* Ge1 Li1 P2 in I-42d: GGA-PBEsol formation energy per atom -0.03 eV/atom
* LaAuAl in Imm2: PET-OMat-S (machine-learned potential) compression modulus 67 GPa
* YCuZn in Cmcm: r²SCAN N(E) within ~0.2 eV of E_F 0.573 states/eV per atom, polarization-averaged intraband plasma energy 4.641 eV, direction-averaged ρλ 13.50 10⁻¹⁶ Ω m²
* half-Heusler CuMgSb in F-43m: LAK calculated band gap E_g 0.00 eV
* CaTaN2 in R-3m: r²SCAN cell volume per atom 12.0 Å3/atom
* Cu4 Pd1 Sr1 in F-43m: SevenNet-0 (machine-learned potential) cell volume per atom 15.7 Å3/atom
* Ca1 F1 H1 O1 in R3m, (0001) in-plane biaxial strain of -0.8%: vdW-DF3-opt2 (remark: without LO-TO splitting) highest Γ-point phonon frequency 3491 1/cm
* Sn2 Ti1 in I4/mcm: PET-MAD-S 1.6 (machine-learned potential) (remark: doubtful) cell volume per atom 23.3 Å3/atom